Computed values

We ran PBE on a (1 1 0)-oriented surface of RuRhCo2 in P4/mmm (3.7 Å thick film) and found that its surface energy is 2.44 J/m².
When the (100) surface of ThGeTe in I4/mmm (6.3 Å film) is calculated with r²SCAN (remark: doubtful: the cells may differ in a second way, such as a distortion that only some of them made, so their differences needn't come from the stated change), the work function is 4.11 eV.
When a (11-20)-oriented surface of hexagonal antiperovskite Ba3NSb (7.6 Å thick film) is calculated with PBE, the ionization potential is 2.42 eV.
We ran PBEsol on beta-Sn3N4 in P6_3/m and found that its elastic Debye temperature is 298.7 K.
In experiments on SnSe2 (P-3m1), the electron affinity is 5.18 eV (n-type). We ran HSE06@PBE on a sheet of 1T-SnSe2 in P-3m1 (5 layers) and found that its electron affinity is 5.14 eV.
We ran SevenNet-l3i5 (machine-learned potential) on SnBiSbTe4 in R3m (remark: doubtful: it includes the strain energy of another functional's geometry) and found that its formation energy is -0.21 eV per atom.
We ran r²SCAN on v_Si⁰ in wurtzite SiC (supercell of 48 atoms, under carbon-rich conditions) (remark: doubtful: it includes the strain energy of another functional's geometry) and found that its formation energy is 7.38 eV.
When SrLi4CTe in R3m is calculated with LDA, the formation energy is -0.27 eV per atom.